{"compound": "TiSbP₃", "space_group": "Pm", "method": "optB88-vdW", "density of states N(E) averaged over approximately EF ± 0.4 eV [states/eV per atom]": 0.483}
{"compound": "Au₅Ag₆In₃", "space_group": "P3m1", "system": "tin replacing indium (Sn_In) (site 3 of 3), 11.1% Sn", "method": "r2SCAN+SOC", "density of states N(E) averaged over approximately EF ± 0.4 eV [states/eV per atom]": 0.284}
{"compound": "SrPd₂Ga", "space_group": "R-3m", "system": "neutral strontium monovacancy (V_Sr) (16-fold site), 48-atom cell", "method": "DFT (LDA)", "density of states N(E) averaged over approximately EF ± 0.4 eV [states/eV per atom]": 0.404}
{"compound": "LaRu₂Zn₂C", "space_group": "P4/mmm", "system": "silicon replacing carbon (Si_C), 1 in 4", "method": "SOGGA", "density of states N(E) averaged over approximately EF ± 0.4 eV [states/eV per atom]": 0.476}
{"compound": "TiRhAs", "space_group": "Pnma", "system": "Zr substituting for Ti, 25% Zr", "method": "rSCAN", "remark": "doubtful: the average over energy may be far from the value at the Fermi level itself, and can even change the other way", "density of states N(E) averaged over approximately EF ± 0.4 eV [states/eV per atom]": 0.390}
{"compound": "Sr₄YSe₅", "space_group": "I4/m", "method": "r2SCAN+rVV10+SOC", "density of states N(E) averaged over approximately EF ± 0.4 eV [states/eV per atom]": 0.257}
{"compound": "In₃SbTe₂", "space_group": "C2/m", "system": "selenium replacing tellurium (Se_Te), 1 in 10", "method": "PBEsol+D3", "density of states N(E) averaged over approximately EF ± 0.4 eV [states/eV per atom]": 0.305}
{"compound": "PtPdCu₆", "space_group": "P4/mmm", "system": "neutral copper monovacancy (V_Cu) (next to 8 Cu, 2 Pd and 2 Pt), 32-atom cell", "method": "DFT (r2SCAN)", "density of states N(E) averaged over approximately EF ± 0.4 eV [states/eV per atom]": 0.396}
{"compound": "Nb₈Ir", "space_group": "Fmmm", "method": "DFT (PBEsol)", "density of states N(E) averaged over approximately EF ± 0.4 eV [states/eV per atom]": 0.833}
{"compound": "Mg₂MnAu₉", "space_group": "P4/mmm", "method": "DFT (PBEsol)", "density of states N(E) averaged over approximately EF ± 0.4 eV [states/eV per atom]": 0.357, "spin polarization near the Fermi level [%]": -20.93, "maximum local spin moment [Bohr magnetons]": 4.179}
{"compound": "MnFe₃Si₄", "space_group": "R3", "method": "hybrid DFT (HSE06)", "density of states N(E) averaged over approximately EF ± 0.4 eV [states/eV per atom]": 0.357, "spin polarization near the Fermi level [%]": -42.89, "maximum local spin moment [Bohr magnetons]": 2.481}
{"compound": "HfZrTiPtAu₂Al₃", "space_group": "Pm", "method": "DFT (r2SCAN)", "density of states N(E) averaged over approximately EF ± 0.4 eV [states/eV per atom]": 0.409, "mixing energy relative to HfZr₂PtAu₂Al₃ and HfTi₂PtAu₂Al₃ in the Amm2 structure [meV/atom]": 1.237}
{"compound": "ZnCo₁₁Al₆Si₁₂", "space_group": "P31m", "method": "r2SCAN-L", "density of states N(E) averaged over approximately EF ± 0.4 eV [states/eV per atom]": 0.250}
{"compound": "ScCo2In", "space_group": "P4/mmm", "system": "neutral Sc vacancy, 32-atom cell", "method": "DFT (PBEsol)", "density of states N(E) averaged over approximately EF ± 0.4 eV [states/eV per atom]": 0.920}
{"compound": "CoAl₄", "space_group": "I4/mmm", "system": "gallium replacing aluminum (Ga_Al) (12-fold site), 1 in 36", "method": "HISS", "density of states N(E) averaged over approximately EF ± 0.4 eV [states/eV per atom]": 0.301}
{"compound": "Pd₃Se", "space_group": "P1", "method": "mBEEF", "density of states N(E) averaged over approximately EF ± 0.4 eV [states/eV per atom]": 0.451}